## As₄Hf₂NiPd₃Ti (No. 6)
r2SCAN results
EFG V_zz (Ti): -1.30 ×10²¹ V/m²
η of the EFG at Ti: 0.45
magnitude of e²qQ/h at the Ti site: 7.75 MHz
highest nuclear quadrupole resonance frequency of titanium: 1.62 MHz
EFG V_zz (Ni): 3.58 ×10²¹ V/m²
η of the EFG at Ni: 0.26

## Sb₅SnY₆ (No. 12)
r²SCAN+rVV10 results
⟨q_Bader⟩(Y): 1.71 e
⟨q_Bader⟩(Sn): -1.74 e
⟨q_Bader⟩(Sb): -1.70 e

## C₅H₅BrCuIN₂ (No. 14)
r²SCAN with spin–orbit coupling results
valence-band spin splitting: 0.00 meV
spin-splitting coefficient α_VB: 0.00 eV Å
conduction-band spin splitting: 0.00 meV
spin-splitting coefficient α for conduction electrons: 0.00 eV Å

## CrHf₂K₂S₆ (No. 12)
r2SCAN results
m_e*: 2.00 m0

## BiFeO₃ (No. 99)
r²SCAN+U results
electron effective mass m_n* (density of states): 0.38 m0
effective DOS N_c (T = 300 K): 5.8e+18 cm^-3
CB1–CB2 separation within the CBM spin channel: 0.73 eV
effective mass of holes: 0.91 m0
m*_DOS,h: 2.0 m0
effective density of states in the valence band at 300 K: 7.3e+19 cm^-3

## Cs2RaAm2O7 (I4/mmm)
r2SCAN results
⟨q_Bader⟩(Cs): 0.85 e
⟨q_Bader⟩(Ra): 1.62 e
⟨q_Bader⟩(Am): 2.40 e
⟨q_Bader⟩(O): -1.16 e

## Eu (No. 67)
r2SCAN results
reflectance at 450 nm: 51 %
reflectance at 550 nm: 59 %
reflectance at 633 nm: 58 %
reflectance at 650 nm: 58 %

## BrH₂Np (No. 166)
r²SCAN+rVV10 results
m_e*: 8.90 m0